DFT results

compound; symmetry; functional; result
LaGaSe2; Pm; r2SCAN+rVV10 and r2SCAN; "Froehlich coupling parameter of the electron polaron 0.644; electron polaron stabilization energy 15 meV; m*_pol (electron) 0.54 m_e; Fröhlich polaron coupling constant for holes 0.575; polaron binding energy E_p (holes) 14 meV; effective mass of the hole polaron 0.43 m_e"
Ag2ZnF4; Pbam; DFT (r2SCAN); "Froehlich coupling parameter of the electron polaron 2.93; electron polaron stabilization energy 106 meV; m*_pol (electron) 0.87 m_e; ⟨ħω_LO⟩ 35 meV"
SrCuScSe3; Cmcm; DFT (r2SCAN); "Froehlich coupling parameter of the electron polaron 1.53; electron polaron stabilization energy 43 meV; m*_pol (electron) 1.0 m_e; Fröhlich polaron coupling constant for holes 1.33; polaron binding energy E_p (holes) 37 meV; effective mass of the hole polaron 0.67 m_e"
CdSbP; C2; r2SCAN+rVV10 and r2SCAN; "Froehlich coupling parameter of the electron polaron 0.295; electron polaron stabilization energy 4.4 meV; m*_pol (electron) 0.24 m_e; Fröhlich polaron coupling constant for holes 0.334; polaron binding energy E_p (holes) 5.0 meV; effective mass of the hole polaron 0.18 m_e"
Sr3Sn2O7; I4/mmm; DFT (r2SCAN); "Froehlich coupling parameter of the electron polaron 2.26; electron polaron stabilization energy 119 meV; m*_pol (electron) 0.54 m_e; Fröhlich polaron coupling constant for holes 4.97; polaron binding energy E_p (holes) 273 meV; ⟨ħω_LO⟩ 51 meV"
TlPbI3; Cmcm; r2SCAN+rVV10 and r2SCAN; "Froehlich coupling parameter of the electron polaron 2.49; electron polaron stabilization energy 32 meV; m*_pol (electron) 0.68 m_e; ⟨ħω_LO⟩ 13 meV"
La3Y13O24; P1; DFT (r2SCAN); "Froehlich coupling parameter of the electron polaron 2.09; electron polaron stabilization energy 152 meV; m*_pol (electron) 0.94 m_e; ⟨ħω_LO⟩ 71 meV"
high-BaSi2O5; -; DFT (r2SCAN); "Froehlich coupling parameter of the electron polaron 3.48; electron polaron stabilization energy 162 meV; m*_pol (electron) 1.0 m_e; Fröhlich polaron coupling constant for holes 12.0; ⟨ħω_LO⟩ 44 meV"